Computed values

crystal, symmetry, case, functional, result
Ir3Cu2, R-3m, -, MACE-MPA-0 (machine-learned potential), elastic constant C44 82.77 GPa; Poisson's ratio (Hill average) 0.314; longitudinal speed of sound in a polycrystal 4.980 km/s; transverse speed of sound in a polycrystal 2.592 km/s; elastic Debye temperature 361.3 K
CrTa2Se6, C2/m, "two-dimensional structure, thickness of 2 layers", DFT (LDA), density of states within about 0.2 eV of the Fermi level 0.372 states/eV per atom; spin polarisation near the Fermi level -37.68 %; largest spin moment on one atom 2.702 μB